Simulation summary

| compound | symmetry | theory | shear modulus μ [GPa] | E [GPa] |
|---|---|---|---|---|
| N2YZr | No. 166 | r²SCAN | 156 | 378 |
| Ge2Pt4Sr | No. 136 | r²SCAN | 54 | 144 |
| C7H7N2SBr | C2/c | r2SCAN+D4 | 4 | 12 |
| C5Ta2Ti4 | No. 12 | r²SCAN | 170 | 410 |
| H6Li2Pt | No. 225 | r²SCAN | 25 | 61 |
| AgCdGaTe3 | I-42d | r2SCAN+rVV10 | 16 | 42 |
| B6Co12Nd | No. 166 | r²SCAN | 122 | 307 |
| Ga2MgN4Si | No. 121 | r²SCAN | 111 | 280 |